At the rev-vdW-DF2 with spin-orbit coupling level, monolayer GaS on a polar monolayer of CuInP2S6 (√3×√3 on 1×1 cells, rotated by 30°, the polar layer strained to fit, the polar layer's dipole towards GaS, which lies on its side with the Cu) (remark: not checked against measurements) shows a valence band maximum relative to the vacuum above (at K in the supercell's folded zone) of -6.067 eV, a layer 1 character of the valence-band maximum (bottom layer = 1) of 100 %, a layer 2 character of the valence-band maximum (bottom layer = 1) of 0.00 %, a conduction-band minimum (CBM) at Γ in the folded zone, measured from the upper vacuum level of -4.591 eV, a share of the CBM partial charge density in layer 1 from the bottom of 89 % and a share of the CBM partial charge density in layer 2 from the bottom of 11 %.
At the r2SCAN+rVV10 level, trichloro(cyclopentadienyl)hafnium adsorbed on a full inhibitor layer of acetic acid (bound by AcOH + OH* → C2H3O2* + H2O; 3.4 per nm²) on amorphous SiO2 with 4.1 OH/nm² (lateral cell area: 1.45 nm²) (remark: one patch of a glass that a learned potential made; the slab has a lower form) shows a nearest-neighbor distance from the molecule's Hf to inhibitor O of 2.24 angstrom, a Δz of the precursor's Hf from the undisturbed layer's top heavy atom, positive above it of 0.3 angstrom and a Bader net charge of the adsorbate of -0.03 e.